First-principles data

CoGeS4 in P2/m; r2SCAN+rVV10; μ_0M_s 0.00 T; magnitude of the spin polarisation of the Fermi-level density of states 0.00 %
MgSiF6 in R-3, gap: HSE06, wavelength: 157, thickness: 500; r2SCAN with independent particles and HSE06's gap, at long wavelengths; long-wavelength refractive index (IPA) 1.36; Δn(ω→0) in the IPA 0.001